reaction Ir(EtCp)(chd)* → Ir(EtCp)* + chd* on Ir(111) precovered with 7.4 O per nm², 1.61 nm² cell, chd: 1,3-cyclohexadiene by rev-vdW-DF2 (remark: DFT didn't follow the whole path) → Ir-C distance in the transition state (breaking bond) 2.14 Å, magnitude of the transition state's imaginary frequency (rigid slab) 141 cm-1, net Bader charge on the adsorbate in the transition state 0.94 e, zero-point correction to the forward barrier 0.00 eV